## SiCl2 on the bare (010) surface of orthorhombic NiSi (Pnma, b the shortest lattice parameter), 0.89 intact molecules per nm²
vdW-DF2 results
remark: the thin slab distorts; the surface is metastable, as it has a lower form; at best metastable, as a reacted form is lower in r2SCAN+rVV10
shortest bond from adsorbate Si to surface Si: 2.38 Å

## SiH3SiH2 adsorbed on Si-terminated tetragonal MoSi2(112) precovered with 4.0 N(CH3)2 per nm², cell cross-section 1.24 nm^2
rev-vdW-DF2 results
shortest bond from adsorbate Si to surface Si: 2.40 Å
Si-H bond length within the adsorbate: 1.50 Å
Si-Si bond length within the adsorbate: 2.36 Å

## SiClF adsorbed on Si-terminated C54-TiSi2(111) precovered with 17.6 Si per nm², 1.36 nm² cell
rev-vdW-DF2 results
remark: the surface itself rearranges; the layer rearranges into a lower form than its reference; the layer has a lower arrangement that the search missed; the search may have missed a lower arrangement of the layer
shortest bond from adsorbate Si to surface Si: 2.38 Å
F-Si bond length within the adsorbate: 1.62 Å
Si-Cl bond length within the adsorbate: 2.08 Å